Formula & Space group & System & Theory & Remark & Result \\
\hline
polar o-phase (Pca21) HfO2 (101) film with 8 layers of metal ions and vacuum on both sides & - & polar axis: c, adsorbed H2O: 4 per face, cell area: 36 Å² & r²SCAN+rVV10 & not checked against measurements; it may have no barrier to the lower form; only metastable & mean Bader charge of H2O bound to no cations (at the polarization's negative face) 0.00 e; ⟨d(M–H2O)⟩ for H2O bound to 1 cation on the P− face 2.22 angstrom; mean Bader charge of H2O ligands bound to 1 cation on the face at the negative end of the polarization -0.01 e \\
α-cristobalite SiO2(101) with 4.9 single silanols per nm² & - & C atom (in C7H11HfO2; bonded to 3 C and Hf) of the adsorbed product of the step O-Hf(MeCp)2(OMe)* + H2O → O-Hf(MeCp)(OH)(OMe)* + MeCpH (earlier: Hf(MeCp)2Me(OMe) binds at O-H and loses Me as CH4), coverage 0.61 per nm² & r²SCAN+rVV10 & the product may have lower forms & smallest bonded C–C distance 1.42 angstrom; max. C-C bond distance 1.49 angstrom; bond length d(C-Hf) 2.54 angstrom; vertical distance above the highest heavy atom of the adsorbate-free surface 2.8 angstrom \\
indium(III) phosphide & - & Nb-on-In substitution (Nb_In), neutral defect with 2 unpaired electrons, concentration 1 × 10²⁰ cm⁻³ & PBEsol (partly with r²SCAN force constants) + T-matrix and Boltzmann transport & the same calculation in r2SCAN missed its lab check; leaves out scattering by the defect's spin or reorientation; from a small supercell, whose images affect the defect strongly & phonon heat conductivity at a temperature of 200 K 43.4 W m⁻¹ K⁻¹; phonon heat conductivity at a temperature of 400 K 22.4 W m⁻¹ K⁻¹; phonon heat conductivity at a temperature of 600 K 14.3 W m⁻¹ K⁻¹ \\
amorphous In-Ga-Zn oxide (In:Ga:Zn = 4:2:3) & - & O atom (bonded to 1 In, 1 Ga and 2 Zn; 3.77 Å from the defect) at interstitial H (charge +1; as a hydroxyl; nearest metals Zn at 2.3 Å, Zn at 2.4 Å, In at 2.7 Å, In at 2.8 Å and Ga at 2.9 Å) & LAK on r²SCAN geometries & such values missed their lab check; a learned potential made the glass; the structure isn't a minimum in HSE06; includes a lasting rearrangement of the glass & ¹⁷O quadrupolar coupling constant C_Q 5.12 MHz \\
symmetric Σ9 (221)[1-10] tilt boundary with Cu-for-Ni substitution in NiAl (CsCl prototype) & - & number of solute atoms per unit GB area = 1.35 nm⁻² & PBEsol & not checked against measurements; a lower structure may exist & segregation energy at the most favourable site relative to the corresponding bulk NiAl site, negative if bound -0.35 eV \\
amorphous Al2O3 with 7.2 OH per 100 Å² of surface & - & reaction O-H* + Ru(EtCp)2 → O-Ru(EtCp)* + EtCpH (Ru(EtCp)2 = bis(ethylcyclopentadienyl)ruthenium) at a full inhibitor layer of acetic acid (bound by AcOH + OH* → C2H3O2* + H2O; 5.4 per nm²), at a gas pressure of 10 Pa, in a 1.11 nm² simulation cell & transition-state theory on optB88-vdW//r²SCAN+rVV10 & not checked against measurements; crowded by its periodic images; from a constrained structure, not a true saddle; one patch of a glass that a learned potential made; the reference layer relaxed to a lower form; the slab has a lower form; with estimated vibrations & log10 of the rate constant from the adsorbed state in s⁻¹ at 250 °C -45.9 \\
the gas-phase oxidative addition Ru(CO)3 + NH3 → RuH(NH2)(CO)3 & - & - & ωB97X-D3(BJ) & - & net charge on the Ru atom in reactant 1 by Hirshfeld partitioning 0.20 e; r(N-H) for the reacting bond of reactant 2 1.01 angstrom; MBO of the reacting N–H bond in reactant 2 1.00; Hirshfeld partial charge on the N atom of the second reactant -0.33 e \\
amorphous Ga2O3 (a-Ga2O3) & - & O atom (bonded to 3 Ga; 3.88 Å from the defect) at interstitial H (charge -1; as H on metal; nearest metals Ga at 1.6 Å, Ga at 2.2 Å, Ga at 2.5 Å, Ga at 2.6 Å and Ga at 3.2 Å) & r2SCAN & not checked against measurements; a learned potential made the glass; usually not the lowest form at this charge; includes a lasting rearrangement of the glass; without the cell's charged background, about 0.2 eV higher per unit of positive charge; with the core hole its sign may differ & initial-state O 1s core-level shift (CLS) from the mean O binding energy in the defect-free film 0.05 eV; O 1s binding energy shift in the initial-state approximation, relative to the same atom without the defect -0.03 eV \\
GaN capped with Si3N4 on its polar surfaces & - & N atom (bonded to 2 Si at 1.74 to 1.76 Å and 1 Ga at 1.90 Å; 3.0 Å from the defect's centre; 1.1 Å into the amorphous Si3N4 from the interface at the Ga face (0001) of GaN) at an N vacancy (charge +1; 1.4 Å into the GaN from the interface at the Ga face (0001) of GaN) in a stack & HSE06 & one small model of the interface & q_IAO(N) in the ground state -1.04 e \\
peroxide defect formed by hole self-trapping (charge state +2) in amorphous In-Ga-Zn-O (In:Ga:Zn = 4:1:1) & - & on atoms within a few Å of an O site at the top of the valence band, originally bonded to Ga at 1.83 Å, Zn at 1.94 Å, Zn at 2.10 Å, In at 2.17 Å & r2SCAN & a learned potential made the glass; not checked against measurements, and a related check on crystals missed; one site in one model & charge-state transition level (0/+2) under the CBM 1.16 eV; charge-state transition level (0/+2) referenced to the VBM 0.00 eV \\
hexagonal zirconium boride & P6/mmm, no. 191 & AlB2 prototype, fully relaxed shear in the (10-10)[-12-10] slip system & r2SCAN & - & lowest phonon frequency at 17.5% shear strain (small-supercell wavevectors, translational modes excluded, negative if imaginary) 4.09 THz \\
Pca21-phase ZrO2 doped with 6.25% Y and 3.12% Ce (cation-site basis) and containing 1.56% compensating O vacancies (O-site basis) & - & zero pressure, single Zr29Y2CeO63 SQS realization, uniform (no nucleation or domain walls) switching via Pbcm with through-plane O displacement past the cations & PBEsol & the same calculation in r2SCAN+rVV10 missed its lab check; real films switch at far lower fields & E_c (intrinsic, max. path slope, forward) 14.3 MV/cm; E_c,int from the path's maximum slope, backward direction 16.6 MV/cm \\